Simulation summary

Crystal; Space group; Case; Method; Remark; Result; experiment
HgSe7TeZn7; P3m1, No. 156; -2% uniaxial strain along [0001]; DFT-PBEsol; -; volume 23.6 Å³ per atom; -
AsGaInP; I-4m2, No. 119; -; DFT-r2SCAN; -; formation energy -0.39 eV per atom; -
AuMn; Pm-3m, No. 221; -; DFT-HSE06; doubtful: the cell's symmetry or starting geometry may have kept it from a lower structure; "density of states within about 0.4 eV of the Fermi level 0.305 states/eV per atom; largest spin moment on one atom 4.432 μB"; AuMn (body-centred tetragonal, c/a < 1, P4/mmm): ordered moment 4.2 μB (for Mn)
NaO6RbTa2; Amm2, No. 38; -; r²SCAN+rVV10; -; formation energy -2.93 eV per atom; -